{"formula": "amorphous tin-germanium-antimony-selenium (13 at.% Sn, 5 at.% Ge, 6 at.% Sb and 76 at.% Se)", "xc": "r2SCAN+rVV10", "remark": "a learned potential made the glass", "harmonic specific heat at 100 K [kJ/(kg K)]": 0.210, "harmonic specific heat at 150 K [kJ/(kg K)]": 0.245, "harmonic specific heat at 200 K [kJ/(kg K)]": 0.262, "harmonic specific heat at 250 K [kJ/(kg K)]": 0.271, "harmonic specific heat at 300 K [kJ/(kg K)]": 0.276, "harmonic specific heat at 400 K [kJ/(kg K)]": 0.281}
{"formula": "amorphous Hf18.3Zr9.2Y3.4Si3.1O66.1", "xc": "r2SCAN+rVV10", "remark": "a learned potential made the glass", "harmonic specific heat at 100 K [kJ/(kg K)]": 0.138, "harmonic specific heat at 150 K [kJ/(kg K)]": 0.208, "harmonic specific heat at 200 K [kJ/(kg K)]": 0.264, "harmonic specific heat at 250 K [kJ/(kg K)]": 0.305, "harmonic specific heat at 300 K [kJ/(kg K)]": 0.336, "harmonic specific heat at 400 K [kJ/(kg K)]": 0.376}
{"formula": "amorphous silicon-tellurium-sulfur (15 at.% Si, 50 at.% Te and 35 at.% S)", "xc": "r2SCAN+rVV10", "remark": "a learned potential made the glass; the alloy has partly unmixed", "harmonic specific heat at 100 K [kJ/(kg K)]": 0.201, "harmonic specific heat at 150 K [kJ/(kg K)]": 0.237, "harmonic specific heat at 200 K [kJ/(kg K)]": 0.259, "harmonic specific heat at 250 K [kJ/(kg K)]": 0.274, "harmonic specific heat at 300 K [kJ/(kg K)]": 0.284, "harmonic specific heat at 400 K [kJ/(kg K)]": 0.296}
{"formula": "amorphous cobalt-iron-scandium-boron (45 at.% Co, 18 at.% Fe, 15 at.% Sc and 22 at.% B)", "xc": "r²SCAN", "remark": "a learned potential made the glass", "harmonic specific heat at 500 K [kJ/(kg K)]": 0.514, "harmonic specific heat at 600 K [kJ/(kg K)]": 0.523}
{"formula": "hafnium titanium tungsten oxide glass (Hf0.5Ti0.33W0.17O2.17)", "xc": "r2SCAN+rVV10", "remark": "a learned potential made the glass", "harmonic specific heat at 100 K [kJ/(kg K)]": 0.140, "harmonic specific heat at 150 K [kJ/(kg K)]": 0.210, "harmonic specific heat at 200 K [kJ/(kg K)]": 0.266, "harmonic specific heat at 250 K [kJ/(kg K)]": 0.308, "harmonic specific heat at 300 K [kJ/(kg K)]": 0.340, "harmonic specific heat at 400 K [kJ/(kg K)]": 0.382}
{"formula": "amorphous Zr30.8La3O66.2", "xc": "r2SCAN+rVV10", "remark": "a learned potential made the glass", "harmonic specific heat at 500 K [kJ/(kg K)]": 0.523, "harmonic specific heat at 600 K [kJ/(kg K)]": 0.539}
{"formula": "amorphous silicon-arsenic-selenium (45 at.% Si, 6 at.% As and 49 at.% Se)", "xc": "r2SCAN+rVV10", "remark": "a learned potential made the glass", "harmonic specific heat at 500 K [kJ/(kg K)]": 0.424, "harmonic specific heat at 600 K [kJ/(kg K)]": 0.431}
{"formula": "amorphous antimony-tellurium (57 at.% Sb and 43 at.% Te)", "xc": "r2SCAN+rVV10", "remark": "a learned potential made the glass", "harmonic specific heat at 500 K [kJ/(kg K)]": 0.199, "harmonic specific heat at 600 K [kJ/(kg K)]": 0.200}
{"formula": "amorphous La20.9Al16.2Zr2.4O60.5", "xc": "r2SCAN+rVV10", "remark": "a learned potential made the glass", "harmonic specific heat at 100 K [kJ/(kg K)]": 0.186, "harmonic specific heat at 150 K [kJ/(kg K)]": 0.271, "harmonic specific heat at 200 K [kJ/(kg K)]": 0.335, "harmonic specific heat at 250 K [kJ/(kg K)]": 0.383, "harmonic specific heat at 300 K [kJ/(kg K)]": 0.419, "harmonic specific heat at 400 K [kJ/(kg K)]": 0.465}
{"formula": "amorphous Si10.4Nb10.1Ta8.6Pb1.5O69.3", "xc": "r2SCAN+rVV10", "remark": "a learned potential made the glass", "harmonic specific heat at 100 K [kJ/(kg K)]": 0.174, "harmonic specific heat at 150 K [kJ/(kg K)]": 0.257, "harmonic specific heat at 200 K [kJ/(kg K)]": 0.321, "harmonic specific heat at 250 K [kJ/(kg K)]": 0.372, "harmonic specific heat at 300 K [kJ/(kg K)]": 0.412, "harmonic specific heat at 400 K [kJ/(kg K)]": 0.469}
{"formula": "amorphous Ti14.8La12.6Al9.6O63", "xc": "r2SCAN+rVV10", "remark": "a learned potential made the glass", "harmonic specific heat at 100 K [kJ/(kg K)]": 0.201, "harmonic specific heat at 150 K [kJ/(kg K)]": 0.305, "harmonic specific heat at 200 K [kJ/(kg K)]": 0.387, "harmonic specific heat at 250 K [kJ/(kg K)]": 0.449, "harmonic specific heat at 300 K [kJ/(kg K)]": 0.495, "harmonic specific heat at 400 K [kJ/(kg K)]": 0.556}
{"formula": "amorphous Si25Ti8.3O66.7", "xc": "r2SCAN+rVV10", "remark": "a learned potential made the glass", "harmonic specific heat at 100 K [kJ/(kg K)]": 0.267, "harmonic specific heat at 150 K [kJ/(kg K)]": 0.411, "harmonic specific heat at 200 K [kJ/(kg K)]": 0.531, "harmonic specific heat at 250 K [kJ/(kg K)]": 0.631, "harmonic specific heat at 300 K [kJ/(kg K)]": 0.714, "harmonic specific heat at 400 K [kJ/(kg K)]": 0.838}